Calculated properties

r²SCAN gives CsRuS<sub>2</sub>O<sub>8</sub> (C2/m) a hole effective mass along the a axis of 4.4 m0 and a hole mass along the b-axis of 6.0 m0.

r2SCAN+rVV10 predicts that CsAgBeCl4 (P21/m) has a hole effective mass along the a axis of 0.95 m0 and a hole mass along the b-axis of 5.5 m0.

r2SCAN+rVV10 gives ZrP2Se6 (P42/m) a hole eff. mass (ab plane) of 1.4 m0 and a c-axis hole effective mass of 0.31 m0.

r2SCAN+rVV10 gives CuPuBr6 (C2/m) a hole effective mass at 6° from [10−1] of 0.92 m0, a hole effective mass at 7° from [101] of 5.7 m0 and a hole mass along the b-axis of 8.9 m0.